| Crystal | Space group | Case | Method | Remark | Result |
|---|---|---|---|---|---|
| BaMnN3 | - | (100) film, around 8 Å in thickness, indices relative to the ordered structure's axes | r²SCAN | - | theoretical energy gap 0.00 eV |
| Mg3HfAu4 | P4/mmm, No. 123 | Cd substituting for Mg (CdMg) (site 1 of 2), 1 out of 12 | optB88-vdW | doubtful: it includes the strain energy of another functional's geometry | substitution energy 0.93 eV |
| Co2Ni3Al2 (100) surface | C2/m, No. 12 | 3.7 Å slab | HSE06 | doubtful: it includes the strain energy of another functional's geometry | surface formation energy 1.98 J m-2 |
| Ti3Sn | Pm-3m | Si substituting for Ti, 1 in 24 | LDA | doubtful: it includes the strain energy of another functional's geometry | substitution energy -0.52 eV |
| PbSnS2 | P21/c, No. 14 | sheet, 1-layer slab | r2SCAN+rVV10 | - | average nearest-neighbor distance ⟨d_NN⟩ 2.611 angstrom; thickness between the outermost atoms 2.949 angstrom; unit cell dimension a 5.915 angstrom; unit-cell edge length b 5.919 angstrom |
| YCuOSe | P4/nmm, No. 129 | Pd substituting for Cu (PdCu), 1 out of 8 | r2SCAN+D3(BJ)-ATM | - | substitution energy 0.56 eV |
| ordered ZnS0.4Se0.2Te0.4 (11-20) surface | R3m, No. 160 | 4.0 Å slab | r²SCAN | - | CBM depth below vacuum 2.77 eV |
| MgBeSe2 (010) surface | Cm, No. 8 | 5.8 Å slab | PET-MAD-S 1.6+D3(BJ) (machine-learned potential) | - | surface formation energy 0.64 J m-2 |
| FeCo5Al4 | P4/mmm, No. 123 | - | PBEsol | - | DOS within ~0.2 eV of E_F 0.452 states/eV per atom; spin polarization P close to the Fermi level 16.49 %; Voigt–Reuss–Hill shear modulus 109.9 GPa; Hill Young's modulus E_H 277.9 GPa; C11 298.1 GPa; C12 138.0 GPa |
| Mg7In | Fm-3m | Pb substituting for In, 1 in 8 | r²SCAN | - | DOS within ~0.4 eV of E_F 0.378 states/eV per atom |
| Ta2WMo | P4/mmm | (110) surface, 9.1 Å film | HSE06 | - | DOS within ~0.2 eV of E_F 0.582 states/eV per atom |
| PdTl2F6 | P-3m1, No. 164 | - | PBEsol | - | lowest optical-branch frequency at the BZ center (negative for an imaginary mode) 34.87 cm⁻¹ |
| FrKI2 | R-3m, No. 166 | - | PBEsol | without LO-TO splitting | highest-frequency Γ mode without LO–TO splitting 103 cm⁻¹ |
| Mg4Au2Ag3 | P-3m1, No. 164 | neutral Mg antisite on the Ag site (MgAg) (8-fold site), 36-atom supercell | PBEsol | - | DOS within ~0.4 eV of E_F 0.267 states/eV per atom |
| PtNi2CuAl4 | Pmmm, No. 47 | neutral Cu antisite on the Ni site (CuNi) (site 2 of 2), 32-atom supercell | HSE06 | - | DOS within ~0.4 eV of E_F 0.231 states/eV per atom |
| CuBi | Pmma, No. 51 | sheet, 1-layer slab | HSE06+D3(BJ) | - | workfunction 4.02 eV |